Crystal & Space group & Method & Remark & Formation enthalpy [eV/atom] \\
\hline
Cd$_{5}$PbTe$_{6}$ & R3 & SevenNet-0 (machine-learned potential) & - & -0.46 \\
SnAgBaNaS$_{4}$ & I$\bar{4}$ & PBEsol+SOC & doubtful: it includes the strain energy of another functional's geometry & -0.99 \\
Al$_{2}$LaSrSi$_{2}$ & P$\bar{3}$m1 & LAK & - & -0.53 \\
HfMo5 & P4/mmm & PET-MAD-S 1.6 (machine-learned potential) & - & -0.06 \\
Au$_{2}$Pd$_{2}$Sr$_{2}$SiGe$_{3}$ & C2 & GAM & - & -0.34 \\
AgInGeS4 & I-4 & LDA & doubtful: it includes the strain energy of another functional's geometry & -0.46 \\
fergusonite NbLuO$_{4}$ & C2/c & HSE06 & - & -3.26 \\
Sc2ZnTiO6 & R-3 & MS-B86bl & - & -2.79 \\